Computed values

According to r2SCAN + harmonic transition-state theory, diffusion of interstitial helium in TaN in #189 (in the fastest direction, along [001], under 1 bar of He, as if the solution stayed dilute and no compound formed) (remark: not checked against measurements) has a log10 of the permeability in atoms/(m s) (100 °C) of -54.2, a log10 of the permeability in atoms/(m s) (400 °C) of -23.0 and a log10 of the permeability in atoms/(m s) (800 °C) of -8.6.

At the r2SCAN level, an In atom (bonded to 6 O at 2.10 to 2.57 Å) in amorphous In-Ga-Zn oxide (In:Ga:Zn = 3:2:1) (defect-free, quenched sample 8) (remark: such values missed their lab check, which had only other elements; a learned potential made the glass) shows a quadrupole coupling C_Q of ¹¹⁵In of 260 MHz and a field-gradient asymmetry η of 0.07.

According to binary-encounter-Bethe (BEB) theory on G0W0 levels//ωB97X-D3(BJ), gaseous SiFClI (name: chlorofluoroiodosilyl radical) (remark: not checked against measurements) has an electron energy at the peak of the ionization cross section of 66 eV.

According to ωB97M-V/SMD//B3LYP-D4, hydrolytic Si-O bond scission of Si(OH)3-OPO(OH)2 (PSG cluster) in water, assisted by H3PO4 (3 further explicit waters, etchant at 1 mol/L, associative path) (remark: this method missed its lab check) has an electronic energy of the product complex relative to the separated reactants of -76.7 kJ/mol.

According to HSE06 on r2SCAN geometries, a Zn atom (neighbours O at 1.87, 1.95, 1.98 and 1.99 Å; nearest metal Zn at 2.59 Å; 2.16 Å from the defect) at an O vacancy with one H 3.8 Å away (charge 0; as H on metal; the missing O was bonded to 2 In and 1 Zn; the metals nearest to the vacant site are Zn at 1.6 Å, Ga at 1.8 Å, Zn at 2.2 Å, Zn at 3.1 Å and In at 3.1 Å) in amorphous mixed oxide of indium, gallium and zinc in the atomic proportions 2:1:2 (remark: not checked against measurements; a learned potential made the glass; the isotropic part lacks core polarization; this form is never the stable one in HSE06) has an isotropic ⁶⁷Zn hyperfine coupling of -9.9 MHz, a principal ⁶⁷Zn hyperfine value (smallest in size) of -9.5 MHz, a principal ⁶⁷Zn hyperfine value (middle in size) of -9.7 MHz and a principal ⁶⁷Zn hyperfine value (largest in size) of -10.4 MHz.

According to r2SCAN, a sulfur–vacancy defect pair (S_N–V_Al) in w-AlN (in its lowest form at each charge) (remark: not checked against measurements) has a relaxation volume (charge -2, Fermi level at the valence band top) of 11.8 Å³, a relaxation volume (charge -2, Fermi level at the conduction band bottom) of -1.7 Å³, a slope of the formation energy with tensile biaxial strain in the (001) plane (charge -2, Fermi level at the valence band top) of -477 meV/%, a slope of the formation energy with tensile strain under uniaxial stress along [100] (charge -2, Fermi level at the valence band top, minimum over orientations) of -185 meV/% and a slope of the formation energy with tensile strain under uniaxial stress along [100] (charge -2, Fermi level at the valence band top, maximum over orientations) of -163 meV/%.

At the PBEsol level, interfacial diffusion of H at the Cu(111)/α-quartz SiO2(0001) coincidence interface with O termination (matched at 4:1 surface cells, rotated by 0°, SiO2 strained by 2.8% and 2.8%) (remark: the same calculation in r2SCAN missed its lab check; an idealized interface) shows an energy of the substitutional H above the most stable state of H there of 0.00 eV and an energy of the interstitial H above the most stable state of H there of 0.28 eV.

According to HSE06, a magnesium–nitrogen defect pair (Mg_Al–N_O) in α-Al2O3 in #167 (charge 0, spin 1, about C1 symmetry, nucleus: O with 3 Al at 1.83 to 1.94 Å and 1 Mg at 2.07 Å, 2.7 Å from the atom with the most spin) (remark: the sign means little, as η is near 1) has a quadrupole coupling eQVzz/h of ¹⁷O of 2.46 MHz and a field-gradient asymmetry η of 0.95.

According to G0W0@ωB97X-D3(BJ)//ωB97X-D3(BJ), gaseous MoCl2(OH) (name: dichloro(hydroxo)molybdenum) (remark: not checked against measurements) has a binding energy of occupied level 7 (counted from the highest, with levels of like energy grouped) of 12.5 eV, a binding energy of occupied level 8 (counted from the highest, with levels of like energy grouped) of 12.5 eV, a binding energy of occupied level 9 (counted from the highest, with levels of like energy grouped) of 12.9 eV, a binding energy of occupied level 10 (counted from the highest, with levels of like energy grouped) of 13.4 eV, a binding energy of occupied level 11 (counted from the highest, with levels of like energy grouped) of 13.6 eV and a binding energy of occupied level 12 (counted from the highest, with levels of like energy grouped) of 13.7 eV.

According to r2SCAN+rVV10//rev-vdW-DF2, the reaction H2* → 2 H* on Al-terminated RuAl(100) precovered with 3.7 N(CH3)2 per nm² (1.07 nm² cell) (remark: the same calculation in rev-vdW-DF2 missed its lab check on clean surfaces' barriers; the layer rearranges into a lower form than its reference; the layer has a lower arrangement that the search missed; counts from the reactant's rearranged layer) has an activation barrier from the adsorbed reactant of 0.88 eV.

According to HSE06, a zirconium–oxygen defect pair (Zr_Si–O_i) in α-quartz SiO2 (net spin 1 μB at charge -1 and 0 μB at charge -2, in a metastable form at charge -1) (remark: from an extrapolated curve; such barriers missed their lab check, and real ones can be far lower) has a classical capture barrier from the configuration-coordinate curves (hole capture at charge -2) of 1.37 eV.

At the r2SCAN-D4/SMD//B3LYP-D4 with no outer waters level, the aqueous conversion of [Fe(C6H4O2)(OH)(H2O)2]⁻ (distorted trigonal bipyramidal, quintet, ligand bound by 2 phenolic O) to [Fe(C6H4O2)(OH)(H2O)]⁻ (tetrahedral, quintet, ligand bound by 2 phenolic O) (balanced by liquid water; ligand, in any protonation state: catecholate) (remark: not checked against measurements) shows a standard Gibbs energy change at 25 °C of -2.2 kJ/mol.